Calculated properties

Compound	Symmetry	Case	Method	Result
Ga₄Al₃P₄As₃	Imm2, No. 44	-	r²SCAN	longitudinal speed of sound in a polycrystal 6.188 km/s; transverse speed of sound in a polycrystal 3.605 km/s; elastic Debye temperature 428.8 K
C₂H₄S₂	Pna2₁, No. 33	under +2.25% shear between [010] and [100]	HSE06+BSE	binding energy of the lowest direct exciton 2.527 eV
Ru₃Pt₂Ag	Cm, No. 8	-	PBEsol	lattice constant a 14.24 Å; lattice constant b 2.708 Å; lattice constant c 4.746 Å; density 15.41 g/cm³; mean distance to the nearest neighbour 2.630 Å; β of the conventional cell 109.4 °
In₃Al₂P₃Sb₂	Imm2, No. 44	-0.5% uniaxial strain parallel to [100]	evGW0@r²SCAN	calculated band gap 1.2 eV